Calculated properties

With r2SCAN+rVV10, we obtain for Cl-passivated Ge(100)-(2×1), one Cl per dimer atom, with 12.5 O per nm² adsorbed (1.28 nm² cell) (remark: a rebuilt layer, which a real surface needn't reach; from a provisional projection) a ⟨ICOHP⟩ of intact Ge–Ge back bonds, before modification, surface Ge sites taking up 2 added O of -5.11 eV and a bond-averaged ICOHP for intact back bonds from surface Ge with 2 added O to neighboring Ge, after modification of -5.40 eV.